Ga₄Zn₃PdBa₂ (P4̄m2)
functional: r2SCAN
computed band gap: 0.00 eV

ScCa₂SbO₆ (P2₁/m)
functional: HSE06
computed band gap: 4.71 eV

YAgAl2 (Cmcm)
functional: r2SCAN
computed band gap: 0.00 eV

TeS₂ (C2)
functional: HSE06
computed band gap: 1.86 eV

OsCrAcO₆ (P312)
functional: r2SCAN+U
computed band gap: 0.00 eV

IrFeMnGe (Pmn2₁)
functional: HSE06
computed band gap: 0.00 eV

SnBiAgS₃ (P2₁/m)
functional: HSE06
computed band gap: 1.52 eV

Tl3UNp3S8 (R-3m)
functional: r2SCAN+rVV10
computed band gap: 0.00 eV

In₂Se₅ (C2/m)
functional: HSE06
computed band gap: 1.53 eV

Li2Y2PaS6 (C2/m)
functional: r2SCAN
computed band gap: 0.49 eV

CuGdSrTeSe₂ (Cmcm)
functional: r2SCAN+rVV10
computed band gap: 1.15 eV

Sr₈Si₁₁ (Imm2)
functional: HSE06
computed band gap: 0.00 eV

C₁₁H₁₀O₃N₂S (Cm)
functional: HSE06
computed band gap: 5.16 eV

KCuAu2S2 (C2/m)
functional: HSE06
computed band gap: 1.83 eV

Al₂Ba₅Ge₇ (C2/m)
functional: r2SCAN
computed band gap: 0.00 eV

CaAu2F12 (P-4m2)
functional: GW (G₀W₀@r2SCAN)
computed band gap: 5.59 eV

CrCoCsCl₆ (C2)
functional: HSE06
computed band gap: 3.84 eV

CrScF₅ (P2₁/c)
functional: HSE06
computed band gap: 4.61 eV

beta-TeI
functional: HSE06
computed band gap: 1.33 eV
experiment: band gap 0.78 eV (β, single crystal, thermal gap from conductivity, electrical conductivity vs temperature)

NpNiNa₂O₆ (I4/mmm)
functional: HSE06
computed band gap: 1.89 eV

SmRb₃Cl₆ (P2₁/c)
functional: r2SCAN+rVV10
remark: 4f levels left out
computed band gap: 5.80 eV

CsNaReH9 (Pnma)
functional: HSE06
computed band gap: 6.25 eV

IrTlCsF₆ (P312)
functional: HSE06
computed band gap: 1.95 eV

Au₂Ba₆N (P2₁/c)
functional: HSE06
computed band gap: 0.00 eV